| crystal | case | functional | remark | total electron-impact ionization cross section at 50 eV [Å²] | total electron-impact ionization cross section at 70 eV [Å²] | total electron-impact ionization cross section at 100 eV [Å²] | total electron-impact ionization cross section at 200 eV [Å²] | total electron-impact ionization cross section at 500 eV [Å²] | total electron-impact ionization cross section at 1000 eV [Å²] |
|---|---|---|---|---|---|---|---|---|---|
| gaseous Ge(vinyl) | name: vinylgermanium | binary-encounter-Bethe (BEB) theory on Hartree-Fock orbitals with an ωB97M-V threshold | not checked against measurements | 9.10 | 9.09 | 8.43 | 6.28 | 3.52 | 2.09 |
| gaseous ScCl2 | name: scandium dichloride | binary-encounter-Bethe (BEB) theory on Hartree-Fock orbitals with an ωB97M-V threshold | not checked against measurements; Hartree-Fock's electronic state may differ from DFT's | 10.0 | 10.3 | 9.88 | 7.67 | 4.43 | 2.67 |
| gaseous Ni(CO)3(NMe3) | name: tricarbonyl(trimethylamine)nickel | binary-encounter-Bethe (BEB) theory on Hartree-Fock orbitals with an ωB97M-V threshold | not checked against measurements; its ionization threshold is unsure; Hartree-Fock's electronic state may differ from DFT's | 17.6 | 19.9 | 20.6 | 17.9 | 11.5 | 7.25 |
| gaseous Ni(dmap) | name: (1-dimethylamino-2-propoxo)nickel | binary-encounter-Bethe (BEB) theory on Hartree-Fock orbitals with an ωB97M-V threshold | not checked against measurements; Hartree-Fock's electronic state may differ from DFT's | 16.7 | 18.1 | 18.2 | 15.2 | 9.44 | 5.88 |
| gaseous AlMeCl | name: chloro(methyl)aluminium | binary-encounter-Bethe (BEB) theory on Hartree-Fock orbitals with an ωB97M-V threshold | not checked against measurements | 9.30 | 9.46 | 8.89 | 6.69 | 3.77 | 2.24 |
| gaseous AlH(OH) | name: hydrido(hydroxo)aluminium | binary-encounter-Bethe (BEB) theory on Hartree-Fock orbitals with an ωB97M-V threshold | not checked against measurements | 5.31 | 5.42 | 5.15 | 3.98 | 2.31 | 1.39 |
| gaseous Ta(NEt2)3 | name: tris(diethylamido)tantalum | binary-encounter-Bethe (BEB) theory on Hartree-Fock orbitals with an ωB97M-V threshold | not checked against measurements; Hartree-Fock's electronic state may differ from DFT's | 42.9 | 45.2 | 43.8 | 34.6 | 20.2 | 12.2 |
| gaseous GaMeBr | name: bromo(methyl)gallium | binary-encounter-Bethe (BEB) theory on Hartree-Fock orbitals with an ωB97M-V threshold | not checked against measurements | 9.99 | 10.2 | 9.71 | 7.53 | 4.47 | 2.76 |
| gaseous Si2H4 | name: disilene | binary-encounter-Bethe (BEB) theory on Hartree-Fock orbitals with an ωB97M-V threshold | not checked against measurements | 9.03 | 8.80 | 7.97 | 5.71 | 3.10 | 1.82 |
| gaseous ZrCp(NH2)2 | name: diamido(cyclopentadienyl)zirconium | binary-encounter-Bethe (BEB) theory on Hartree-Fock orbitals with an ωB97M-V threshold | not checked against measurements; Hartree-Fock's electronic state may differ from DFT's | 20.1 | 21.1 | 20.5 | 16.2 | 9.48 | 5.74 |
| gaseous Rh(chd) | name: (1,3-cyclohexadiene)rhodium | binary-encounter-Bethe (BEB) theory on Hartree-Fock orbitals with an ωB97M-V threshold | not checked against measurements; Hartree-Fock's electronic state may differ from DFT's | 19.8 | 20.7 | 20.2 | 16.1 | 9.53 | 5.80 |
| gaseous MoCp(OMe)2 | name: (cyclopentadienyl)dimethoxomolybdenum | binary-encounter-Bethe (BEB) theory on Hartree-Fock orbitals with an ωB97M-V threshold | not checked against measurements; its ionization threshold is unsure; Hartree-Fock's electronic state may differ from DFT's | 22.4 | 24.1 | 23.8 | 19.3 | 11.5 | 7.03 |
| gaseous TiCp(NH2) | name: amido(cyclopentadienyl)titanium | binary-encounter-Bethe (BEB) theory on Hartree-Fock orbitals with an ωB97M-V threshold | not checked against measurements; Hartree-Fock's electronic state may differ from DFT's | 16.5 | 17.4 | 17.0 | 13.6 | 8.02 | 4.88 |
| gaseous Ca(O2CH) | name: (formato)calcium | binary-encounter-Bethe (BEB) theory on Hartree-Fock orbitals with an ωB97M-V threshold | not checked against measurements | 8.19 | 8.26 | 7.84 | 6.16 | 3.64 | 2.22 |
| gaseous PbF | name: lead monofluoride | binary-encounter-Bethe (BEB) theory on Hartree-Fock orbitals with an ωB97M-V threshold | not checked against measurements; too low, as an outer core shell is left out | 4.73 | 4.87 | 4.67 | 3.70 | 2.20 | 1.34 |
| gaseous Ag(PMe3) | name: (trimethylphosphine)silver | binary-encounter-Bethe (BEB) theory on Hartree-Fock orbitals with an ωB97M-V threshold | not checked against measurements; Hartree-Fock's electronic state may differ from DFT's | 16.8 | 17.5 | 16.9 | 13.4 | 7.97 | 4.86 |
| gaseous Zn(NiPr2) | name: (diisopropylamido)zinc | binary-encounter-Bethe (BEB) theory on Hartree-Fock orbitals with an ωB97M-V threshold | not checked against measurements | 19.6 | 20.9 | 20.5 | 16.6 | 10.0 | 6.20 |
| gaseous Zr(MeCp)Me | name: methyl(methylcyclopentadienyl)zirconium | binary-encounter-Bethe (BEB) theory on Hartree-Fock orbitals with an ωB97M-V threshold | not checked against measurements; Hartree-Fock's electronic state may differ from DFT's | 21.5 | 22.3 | 21.3 | 16.6 | 9.60 | 5.79 |
| gaseous WF(NH2) | name: amidofluorotungsten | binary-encounter-Bethe (BEB) theory on Hartree-Fock orbitals with an ωB97M-V threshold | not checked against measurements; Hartree-Fock's electronic state may differ from DFT's; a ground state's spin is unsure | 7.88 | 8.35 | 8.23 | 6.75 | 4.11 | 2.53 |
| gaseous Rh(C5Me5)(CO)2 | name: dicarbonyl(pentamethylcyclopentadienyl)rhodium | binary-encounter-Bethe (BEB) theory on Hartree-Fock orbitals with an ωB97M-V threshold | not checked against measurements; Hartree-Fock's electronic state may differ from DFT's | 30.5 | 32.9 | 32.6 | 26.6 | 15.9 | 9.76 |
| gaseous ZrOBr | name: bromooxozirconium | binary-encounter-Bethe (BEB) theory on Hartree-Fock orbitals with an ωB97M-V threshold | not checked against measurements; Hartree-Fock's electronic state may differ from DFT's | 9.93 | 10.2 | 9.75 | 7.61 | 4.43 | 2.68 |
| gaseous Rh(allyl)(CO)3 | name: (allyl)tricarbonylrhodium | binary-encounter-Bethe (BEB) theory on Hartree-Fock orbitals with an ωB97M-V threshold | not checked against measurements; Hartree-Fock's electronic state may differ from DFT's | 17.7 | 19.5 | 19.7 | 16.5 | 10.1 | 6.25 |
| gaseous Sc(MeCp)2 | name: bis(methylcyclopentadienyl)scandium | binary-encounter-Bethe (BEB) theory on Hartree-Fock orbitals with an ωB97M-V threshold | not checked against measurements; Hartree-Fock's electronic state may differ from DFT's | 29.8 | 31.3 | 30.3 | 23.9 | 14.0 | 8.46 |
| gaseous SnEt2Cl | name: chlorodiethyltin | binary-encounter-Bethe (BEB) theory on Hartree-Fock orbitals with an ωB97M-V threshold | not checked against measurements | 17.6 | 18.3 | 17.5 | 13.4 | 7.68 | 4.60 |
| gaseous SnMe3(NHtBu) | name: (tert-butylamido)trimethyltin | binary-encounter-Bethe (BEB) theory on Hartree-Fock orbitals with an ωB97M-V threshold | not checked against measurements | 24.3 | 25.7 | 24.8 | 19.5 | 11.3 | 6.80 |
| gaseous TiF(NMe2) | name: (dimethylamido)fluorotitanium | binary-encounter-Bethe (BEB) theory on Hartree-Fock orbitals with an ωB97M-V threshold | not checked against measurements; Hartree-Fock's electronic state may differ from DFT's | 11.0 | 12.0 | 11.9 | 9.90 | 6.03 | 3.72 |
| gaseous CI3 | name: triiodomethyl radical | binary-encounter-Bethe (BEB) theory on Hartree-Fock orbitals with an ωB97M-V threshold | not checked against measurements | 17.0 | 16.8 | 15.4 | 11.2 | 6.17 | 3.64 |
| gaseous CaMe2 | name: dimethylcalcium | binary-encounter-Bethe (BEB) theory on Hartree-Fock orbitals with an ωB97M-V threshold | not checked against measurements | 11.3 | 11.2 | 10.4 | 7.69 | 4.28 | 2.54 |
| gaseous RhCp(CO)(SMe2) | name: carbonyl(cyclopentadienyl)(dimethyl sulfide)rhodium | binary-encounter-Bethe (BEB) theory on Hartree-Fock orbitals with an ωB97M-V threshold | not checked against measurements; Hartree-Fock's electronic state may differ from DFT's | 26.5 | 28.2 | 27.7 | 22.3 | 13.2 | 8.05 |
| gaseous SiH2(vinyl) | name: dihydrido(vinyl)silicon | binary-encounter-Bethe (BEB) theory on Hartree-Fock orbitals with an ωB97M-V threshold | not checked against measurements | 8.82 | 9.02 | 8.52 | 6.46 | 3.66 | 2.19 |
| gaseous Hf(NMe2)(OH)3 | name: (dimethylamido)trihydroxohafnium | binary-encounter-Bethe (BEB) theory on Hartree-Fock orbitals with an ωB97M-V threshold | not checked against measurements; Hartree-Fock's electronic state may differ from DFT's | 15.4 | 16.8 | 16.8 | 14.0 | 8.47 | 5.21 |
| gaseous Hf(MeCp)Me(OMe) | name: methoxo(methyl)(methylcyclopentadienyl)hafnium | binary-encounter-Bethe (BEB) theory on Hartree-Fock orbitals with an ωB97M-V threshold | not checked against measurements; Hartree-Fock's electronic state may differ from DFT's | 24.2 | 25.5 | 24.7 | 19.6 | 11.5 | 6.97 |